Computed values

crystal	symmetry	system	theory	remark	orbital MR (B ⊥ I, Bλ = 100 T nm, three-axis average) [%]	orbital MR (B ⊥ I, Bλ = 1000 T nm, three-axis average) [%]	orbital Δρ∥/ρ0 averaged over three axes at Bℓ = 100 T·nm [%]	orbital Δρ∥/ρ0 averaged over three axes at Bℓ = 1000 T·nm [%]
monoclinic TaS3	P21/m	r2SCAN structure, axes b < a < c	LAK + Boltzmann transport with a constant mean free path	not checked against measurements; without dispersion, so weakly bound layers or chains may lie too far apart	2.3	140	0.70	25
Y4C5	Pbam	r2SCAN structure, axes c < a < b	HSE06 + Boltzmann transport with a constant mean free path	not checked against measurements	1.1	28	0.56	14
Mo3Pd2N	P4132	r2SCAN structure	LAK + Boltzmann transport with a constant mean free path	not checked against measurements	3.8	95	2.2	28
Rh3Te4	C2/m	r2SCAN structure, axes b < c < a	r2SCAN + spin-orbit coupling + Boltzmann transport with a constant mean free path	not checked against measurements	1.3	43	0.81	25
La2Ni5B4	C2/m	r2SCAN structure, axes b < c < a	r2SCAN + Boltzmann transport with a constant mean free path	not checked against measurements	1.2	36	0.56	19
CaBe2Ge2	P4/nmm	r2SCAN structure	LAK + Boltzmann transport with a constant mean free path	not checked against measurements	1.9	77	0.73	10
PdGa5	I4/mcm	r2SCAN structure	r2SCAN + spin-orbit coupling + Boltzmann transport with a constant mean free path	not checked against measurements	4.0	110	1.8	28
palladium silicide (Pd2Si)	P-62m	r2SCAN structure	r2SCAN + spin-orbit coupling + Boltzmann transport with a constant mean free path	not checked against measurements	1.7	49	0.49	11
La3Os	Pnma	r2SCAN structure, axes c < a < b	r2SCAN + Boltzmann transport with a constant mean free path	not checked against measurements	7.3	130	3.8	41
Ti3O	P312	r2SCAN structure	LAK + Boltzmann transport with a constant mean free path	not checked against measurements	1.6	34	0.79	14
Ni2ZrAl	Fm-3m	r2SCAN structure	r2SCAN + Boltzmann transport with a constant mean free path	not checked against measurements; the lattice has imaginary phonons at 295 K in one or more functionals	1.3	40	0.86	13
LuPt2B	P6222	r2SCAN structure	r2SCAN + spin-orbit coupling + Boltzmann transport with a constant mean free path	not checked against measurements	2.9	110	0.94	18
tetragonal diplatinum silicide	-	r2SCAN structure	LAK + Boltzmann transport with a constant mean free path	not checked against measurements	0.79	22	0.28	10
Pd2In	Pnma	r2SCAN structure, axes b < a < c	r2SCAN + spin-orbit coupling + Boltzmann transport with a constant mean free path	not checked against measurements	3.5	64	1.9	31
Cs3Cu8Se6	C2/m	r2SCAN structure, axes b < c < a	r2SCAN + Boltzmann transport with a constant mean free path	not checked against measurements	2.8	65	2.6	49
La3Ni4Si4	Immm	r2SCAN structure, axes a < b < c	HSE06 + Boltzmann transport with a constant mean free path	not checked against measurements	2.5	63	0.90	15
SrPt2As2	P4/nmm	r2SCAN structure	r2SCAN + spin-orbit coupling + Boltzmann transport with a constant mean free path	not checked against measurements	1.7	50	0.75	12
padmaite (BiPdSe)	-	r2SCAN structure	r2SCAN + Boltzmann transport with a constant mean free path	not checked against measurements	1.8	72	0.98	24
hcp cadmium metal	-	r2SCAN structure	LAK + Boltzmann transport with a constant mean free path	not checked against measurements	1.8	35	0.47	10
YNiAl2	Cmcm	r2SCAN structure, axes a < c < b	r2SCAN + Boltzmann transport with a constant mean free path	not checked against measurements	0.83	22	0.26	6.9
W2NiP3	C2/m	r2SCAN structure, axes b < c < a	r2SCAN + Boltzmann transport with a constant mean free path	not checked against measurements	2.3	67	1.5	33
LiCaSn	P-6m2	r2SCAN structure	PBEsol + Boltzmann transport with a constant mean free path	not checked against measurements	1.2	33	0.19	2.0
Ca6Cu2Sn7	C2/m	r2SCAN structure, axes b < c < a	r2SCAN + spin-orbit coupling + Boltzmann transport with a constant mean free path	not checked against measurements	2.8	87	1.3	21
ZrCo3B2	R-3m	r2SCAN structure	PBEsol + Boltzmann transport with a constant mean free path	not checked against measurements	1.7	34	0.79	12